Computed values

When a 2D form of PbMgO<sub>2</sub> (under an in-plane biaxial strain of -3%) is calculated with RPBE (remark: doubtful), the E<sub>vac</sub> − E<sub>VBM</sub> is 3.8 eV.